Simulation summary

- MnCoOS (Cm): GGA-PBE mean distance from the Co site to its first shell of neighbours 1.934 Å
- Pd<sub>3</sub>Co<sub>2</sub>NiSi<sub>3</sub> (Pm, #6): GGA-PBEsol mean distance from the Co site to its first shell of neighbours 2.592 Å